Crystal & Space group & System & Theory & ΔE_RPBE vs. competing-phase mixture [meV atom⁻¹] \\
\hline
orthorhombic Hf2Ni3Ge4 & Cmce & compare: mixture & RPBE against the same mixture & 55 \\
orthorhombic tantalum(V) nitride (Ta3N5) & Cmcm & compare: mixture & RPBE against the same mixture & -118 \\
trigonal LiBaHTe & P3m1 & compare: mixture & RPBE against the same mixture & 29 \\
tetragonal ZrPt5GaAl & I4mm & compare: mixture & RPBE against the same mixture & 39 \\
cubic Rh3Ge7 & Im-3m & compare: mixture & RPBE against the same mixture & 24 \\
tetragonal BaNiSn3 & I4mm & compare: mixture & RPBE against the same mixture & -14 \\
Ba2ThC6 & C2/c & compare: mixture & RPBE against the same mixture & 50 \\
orthorhombic BeInF3 & Pnma & compare: mixture & RPBE against the same mixture & -73 \\
ErOs3B2 & P6/mmm & compare: mixture & RPBE against the same mixture & 58 \\
rhombohedral K4PbF6 & R-3c & compare: mixture & RPBE against the same mixture & 26 \\
BeUO4 & Cmcm & compare: mixture & RPBE against the same mixture & 27 \\